{"compound": "MnBeS2", "space_group": "#122", "method": "hybrid DFT (HSE06)", "effective mass of electrons [m_0]": 0.79}
{"compound": "TiSiC2", "space_group": "#186", "system": "+0.75% [11-20] uniaxial strain", "method": "DFT (PBEsol)", "remark": "doubtful", "effective mass of electrons [m_0]": 0.66}
{"compound": "Rb2GeClBr5", "space_group": "#107", "system": "+1.6% equibiaxial strain in (001)", "method": "PBEsol+D3", "effective mass of electrons [m_0]": 0.45}
{"compound": "PbCaTe2", "space_group": "#123", "method": "vdW-DF-cx", "effective mass of electrons [m_0]": 0.13}